Simulation summary

## Co₃Fe₃Si₂ (No. 160)
BLYP results
density of states N(E) averaged over approximately EF ± 0.2 eV: 0.504 states/eV per atom
spin polarisation near the Fermi level: -16.40 %
largest atomic spin magnetic moment: 2.719 μ_B

## NbTiPb₂O₆ (No. 123)
TPSS results
density of states N(E) averaged over approximately EF ± 0.2 eV: 0.250 states/eV per atom
spin polarisation near the Fermi level: 7.22 %
largest atomic spin magnetic moment: 0.202 μ_B

## TaOsHgZn (P4mm), at 8 GPa
r2SCAN results
density of states N(E) averaged over approximately EF ± 0.2 eV: 0.428 states/eV per atom
Fermi-surface average of vF: 4.953 10⁵ m/s

## TaWN2 (Imm2), +1.5% biaxial strain in the (001) plane
LAK results
density of states N(E) averaged over approximately EF ± 0.2 eV: 0.350 states/eV per atom
Fermi-surface average of vF: 5.267 10⁵ m/s